Computed values

Si dangling bond (backed by two Si and one O) with added F near the interface of SiO2 on Si(001) (model 3), 0.8 angstroms inside the silicon from interface 2; HSE06 (remark: one site in one model); net spin moment of the cell at charge 0 0.00 μB; shortest bond length of the F atom, to Si, charge state 0 1.595 angstrom; IAO charge of the F atom, charge state 0 -0.54 e
amorphous InGaZnO4 with 6.9 OH per nm², etch step *Zn + *OH + HCl(g) → *Zn-Cl + H2O(g) (HCl turning OH into H2O, with its Cl going to Zn), 1.16 nm² cell; RPBE//r2SCAN+rVV10 (remark: not checked against measurements; one patch of a glass that a learned potential made; the surface is metastable, as it has a lower form); ΔE_rxn (separated reactants → separated products, most favourable site found) -0.71 eV
cluster of 6 Sb atoms on Mo(110), lowest in energy among the heaped or upright isomers; r2SCAN+rVV10; shortest Sb-Sb internuclear distance in the cluster 2.74 angstrom; distance to the nearest surface Mo atom 2.69 angstrom; Bader charge transfer from the cluster to the support (positive when the cluster loses electrons) -1.25 e; cluster net spin magnetic moment from Hirshfeld analysis 0.0 μB; cluster–support adhesion energy, E_adh (gas-phase cluster fixed in the adsorbed geometry as reference, positive for binding) 14.00 eV
BeO (P6_3mc, no. 186), shear displacement of 1/3[1-100] across the (0001) slip plane, glide set, biaxially compressed by 2% parallel to the slip plane; HSE06 on r2SCAN geometries (remark: not checked against measurements); unstable stacking energy, atoms relaxed only perpendicular to the fault plane 2000 mJ/m²; generalized stacking fault energy (GSFE) at the end of the slip path, relaxed only normal to the fault plane 64.0 mJ/m²
sinoite (N2OSi2), Re_Si center, under the most favourable growth conditions for the dopant, Δμ_Re = 0 eV and Δμ_Si = -1.69 eV relative to the elemental phases; r2SCAN with HSE06 band edges (remark: not checked against measurements); defect formation energy at the valence band maximum (q = +2) 1.10 eV; defect formation energy at the valence band maximum (q = +1) 2.16 eV; defect formation energy at the valence band maximum (q = 0) 5.02 eV; defect formation energy at the valence band maximum (q = -1) 9.60 eV; defect formation energy at the valence band maximum (q = -2) 14.13 eV; E_form (EF at midgap) 5.02 eV
AlN(0001), with three F for every four top Al atoms, surface Al atom (bonded to 3 N, and to Cl of the adsorbate; 1.8 Å below the adsorbate-free surface's top heavy atom) beside reacted AlCl3 (split into AlCl2 (on Al and F) and Cl (on Al)), coverage 1.00 per nm²; r2SCAN ΔSCF on r2SCAN+rVV10 geometries (remark: its lab check passed, but had no case like this; the slab has an unscreened polarization field; the slab's own field lowers the top's lines by roughly 0.55 eV against the substrate's; its calibration, in a metal, may not carry over; other products may be lower); aluminum 2p3/2 ionisation energy referred to the adsorbate-free surface's vacuum level after calibration against a single measured line 80.38 eV
the gas-phase dissociative electron attachment e⁻ + AlH2(NMe2) → AlH2 + NMe2⁻; PBE0-D3(BJ)//ωB97X-D3(BJ) (remark: not checked against measurements); thermochemical threshold at 0 K 3.44 eV
anion dissociation (InCl2(NiPr2)⁻ → InCl(NiPr2)⁻ + Cl, gas phase); ωB97M-V//ωB97X-D3(BJ) (remark: not checked against measurements); dissociation energy at 0 K 3.05 eV